When the Y-Ni-Sn compound YNi$_{4}$Sn$_{6}$ (I$\bar{4}$2m) is calculated with LDA, the volume is 18.4 Å³ per atom.
We ran r2SCAN on the titanium molybdenum nitride Ti$_{4}$MoN$_{4}$ (I4/m) and found that its volume is 10.4 Å³ per atom.